Within HSE06 on r2SCAN geometries, a Ga atom (bonded to 5 O; to 6 O without the defect; 2.44 Å from the defect) at an O vacancy with one H 4.0 Å away (charge +1; as H on metal; the missing O was bonded to 3 Ga; the metals nearest to the vacant site are Ga at 1.7 Å, Ga at 2.1 Å, Ga at 2.4 Å, Ga at 3.0 Å and Ga at 3.4 Å) in amorphous Ga-Zn oxide (Ga:Zn = 5:1) (remark: such values missed their lab check; a learned potential made the glass; includes a lasting rearrangement of the glass) is found to have a gallium-71 quadrupolar coupling C_Q of 13.1 MHz. Within r2SCAN, a Ga atom (bonded to 4 O; 3.39 Å from the defect) at an O vacancy holding one H (charge -1; as H on metal; the missing O was bonded to 2 In, 1 Ga and 1 Zn; nearest metals In at 1.7 Å, Zn at 2.2 Å, Ga at 2.3 Å, In at 3.1 Å and Ga at 3.4 Å) in amorphous oxide with a metal composition of In:Ga:Zn = 2:3:1 (remark: such values missed their lab check; a learned potential made the glass; it may ionize in a larger cell; metals trap two of the electrons, and in HSE06 such forms are almost never as stable as charge +1) is found to have a gallium-71 quadrupolar coupling C_Q of 10.0 MHz and a η (EFG) of 0.68. Within r2SCAN, a Ga atom (bonded to 6 O; 3.47 Å from the defect) at interstitial H (charge -1; as H on metal; nearest metals Ga at 1.6 Å, Ga at 1.9 Å, Ga at 2.9 Å, Ga at 3.0 Å and Ga at 3.4 Å) in non-crystalline Ga$_{2}$O$_{3}$ (remark: such values missed their lab check; a learned potential made the glass; usually not the lowest form at this charge; includes a lasting rearrangement of the glass) is found to have a gallium-71 quadrupolar coupling C_Q of -18.5 MHz and a η (EFG) of 0.83. A Ga atom (neighbours O at 1.83, 1.85 and 1.95 Å; H at 1.52 Å; nearest metal Ga at 2.72 Å; 1.52 Å from the defect) at an O vacancy holding two H (charge 0; as two H on metals; the missing O was bonded to 3 Ga; nearest metals Ga at 1.8 Å, Ga at 2.1 Å, Ga at 2.2 Å, Zn at 3.4 Å and Ga at 3.5 Å) in gallium zinc oxide (amorphous, 2 Ga per 1 Zn) was studied in r2SCAN (remark: such values missed their lab check; a learned potential made the glass), where its gallium-71 quadrupolar coupling C_Q equals -34.5 MHz and its η (EFG) equals 0.84. A Ga atom (bonded to 6 O; 3.86 Å from the defect) at an O vacancy (charge 0; the missing O was bonded to 2 In and 1 Ga; nearest metals In at 1.6 Å, Ga at 1.8 Å, In at 2.7 Å, Ga at 3.0 Å and Ga at 3.3 Å) in amorphous In-Ga oxide (In:Ga = 1:2) was studied in HSE06 on r2SCAN geometries (remark: such values missed their lab check; a learned potential made the glass), where its gallium-71 quadrupolar coupling C_Q equals 15.2 MHz. Within r2SCAN, a Ga atom (bonded to 5 O; 3.21 Å from the defect) at an O vacancy (charge +2; the missing O was bonded to 3 Ga; nearest metals Ga at 1.8 Å, Ga at 2.0 Å, Ga at 2.3 Å, Ga at 2.5 Å and Ga at 3.2 Å) in indium gallium oxide (amorphous, 1 In per 5 Ga) (remark: such values missed their lab check; a learned potential made the glass; includes a lasting rearrangement of the glass) is found to have a gallium-71 quadrupolar coupling C_Q of 27.0 MHz and a η (EFG) of 0.35. A Ga atom (bonded to 4 O at 1.80 to 1.88 Å) (the 3rd highest in coupling of 3 such) in gallium zinc oxide (amorphous, 1 Ga per 2 Zn) (defect-free, melt-quenched sample 4) was studied in LAK on r2SCAN geometries (remark: such values missed their lab check; a learned potential made the glass), where its gallium-71 quadrupolar coupling C_Q equals -11.3 MHz. Within r2SCAN with semicore states, a Ga atom (bonded to 4 O at 1.80 to 1.84 Å) in amorphous Ga-Zn oxide (Ga:Zn = 1:1) (defect-free, quenched sample 8) (remark: such values missed their lab check; a learned potential made the glass) is found to have a gallium-71 quadrupolar coupling C_Q of -8.8 MHz. A Ga atom (bonded to 5 O at 1.91 to 1.99 Å) in amorphous In-Ga-Zn oxide (In:Ga:Zn = 1:4:1) (defect-free, quenched sample 7) was studied in r2SCAN with semicore states (remark: such values missed their lab check; a learned potential made the glass), where its gallium-71 quadrupolar coupling C_Q equals 18.0 MHz. A Ga atom (bonded to 5 O; 3.88 Å from the defect) at an O vacancy (charge +2; the missing O was bonded to 4 In; nearest metals In at 2.2 Å, In at 2.4 Å, In at 2.6 Å, In at 2.7 Å and In at 3.5 Å) in indium gallium oxide (amorphous, 2 In per 1 Ga) was studied in r2SCAN (remark: such values missed their lab check; a learned potential made the glass), where its gallium-71 quadrupolar coupling C_Q equals 6.4 MHz and its η (EFG) equals 0.34.